{"compound": "WAlB", "space_group": "Cmcm", "system": "interstitial H", "method": "r2SCAN", "H binding energy (one added atom) [eV]": -1.31, "volume change on inserting one H atom [Å3]": 2.9, "total magnetic moment of the cell with one extra H atom relative to the pristine cell [μB]": 0.00}
{"compound": "Rh3La2Si5", "space_group": "Ibam, No. 72", "system": "H_i", "method": "r2SCAN", "H binding energy (one added atom) [eV]": -0.21, "volume change on inserting one H atom [Å3]": 3.2, "total magnetic moment of the cell with one extra H atom relative to the pristine cell [μB]": 0.00}
{"compound": "Al8Mn4Sc", "space_group": "I4/mmm, No. 139", "system": "H_i", "method": "r2SCAN", "H binding energy (one added atom) [eV]": -0.11, "volume change on inserting one H atom [Å3]": 1.4, "total magnetic moment of the cell with one extra H atom relative to the pristine cell [μB]": 0.00}
{"compound": "CrLaGe3", "space_group": "P6_3/mmc, No. 194", "system": "H_i", "method": "r2SCAN", "H binding energy (one added atom) [eV]": -0.89, "volume change on inserting one H atom [Å3]": 4.3, "total magnetic moment of the cell with one extra H atom relative to the pristine cell [μB]": 0.34}
{"compound": "Pd2MgDy2", "space_group": "P4/mbm, No. 127", "system": "H_i", "method": "r2SCAN", "remark": "4f moments left out", "H binding energy (one added atom) [eV]": 0.59, "volume change on inserting one H atom [Å3]": -1.0, "total magnetic moment of the cell with one extra H atom relative to the pristine cell [μB]": 0.00}
{"compound": "Ni2Ta4C", "space_group": "Fd-3m, No. 227", "system": "H_i", "method": "r2SCAN", "H binding energy (one added atom) [eV]": 0.13, "volume change on inserting one H atom [Å3]": 2.1, "total magnetic moment of the cell with one extra H atom relative to the pristine cell [μB]": 0.00}
{"compound": "Ni9Si4B2", "space_group": "I-42m, No. 121", "system": "H_i", "method": "r2SCAN", "H binding energy (one added atom) [eV]": -0.76, "volume change on inserting one H atom [Å3]": 2.9, "total magnetic moment of the cell with one extra H atom relative to the pristine cell [μB]": 0.00}
{"compound": "LuY2Pt", "space_group": "Pnma", "system": "interstitial H", "method": "r2SCAN", "H binding energy (one added atom) [eV]": 1.18, "volume change on inserting one H atom [Å3]": 0.6, "total magnetic moment of the cell with one extra H atom relative to the pristine cell [μB]": -1.37}
{"compound": "ThIr3B2", "space_group": "P6/mmm", "system": "interstitial H", "method": "r2SCAN", "H binding energy (one added atom) [eV]": -0.82, "volume change on inserting one H atom [Å3]": 3.3, "total magnetic moment of the cell with one extra H atom relative to the pristine cell [μB]": 0.00}
{"compound": "zvyagintsevite (PbPd3)", "system": "H_i", "method": "r2SCAN", "H binding energy (one added atom) [eV]": 0.07, "volume change on inserting one H atom [Å3]": 2.0, "total magnetic moment of the cell with one extra H atom relative to the pristine cell [μB]": 0.00}
{"compound": "Ga16Ir7Zr6", "space_group": "Fm-3m, No. 225", "system": "H_i", "method": "r2SCAN", "H binding energy (one added atom) [eV]": 0.99, "volume change on inserting one H atom [Å3]": -0.8, "total magnetic moment of the cell with one extra H atom relative to the pristine cell [μB]": 0.00}
{"compound": "Ga2Zr", "space_group": "Cmmm, No. 65", "system": "H_i", "method": "r2SCAN", "H binding energy (one added atom) [eV]": -0.31, "volume change on inserting one H atom [Å3]": 3.2, "total magnetic moment of the cell with one extra H atom relative to the pristine cell [μB]": 0.00}
{"compound": "Ta2AlC MAX phase", "space_group": "P63/mmc", "system": "interstitial H", "method": "r2SCAN", "H binding energy (one added atom) [eV]": -0.38, "volume change on inserting one H atom [Å3]": 0.2, "total magnetic moment of the cell with one extra H atom relative to the pristine cell [μB]": 0.00}
{"compound": "PtZr", "space_group": "Cmcm, No. 63", "system": "H_i", "method": "r2SCAN", "H binding energy (one added atom) [eV]": 0.01, "volume change on inserting one H atom [Å3]": 0.1, "total magnetic moment of the cell with one extra H atom relative to the pristine cell [μB]": 0.00}
{"compound": "LiRh2Ge", "space_group": "Fm-3m", "system": "interstitial H", "method": "PBEsol", "H binding energy (one added atom) [eV]": -0.48, "volume change on inserting one H atom [Å3]": 3.8, "total magnetic moment of the cell with one extra H atom relative to the pristine cell [μB]": 0.00}
{"compound": "Pt2IrCa3Sr3", "space_group": "P-62m, No. 189", "system": "H_i", "method": "r2SCAN", "H binding energy (one added atom) [eV]": 0.82, "volume change on inserting one H atom [Å3]": 1.9, "total magnetic moment of the cell with one extra H atom relative to the pristine cell [μB]": 0.00}